DFT results

We ran LAK on r²SCAN geometries on an O atom (bonded to 3 In and 1 Ga; 3.40 Å from the defect) at interstitial H (charge +1; as a hydroxyl; nearest metals Ga at 2.4 Å, Ga at 2.6 Å, Ga at 2.6 Å, In at 2.6 Å and In at 2.9 Å) in In-Ga-Zn oxide (amorphous, 3:2:1 metal atomic ratio) (remark: such values missed their lab check; a learned potential made the glass) and found that its nuclear quadrupole coupling constant C_Q of ¹⁷O is 2.09 MHz.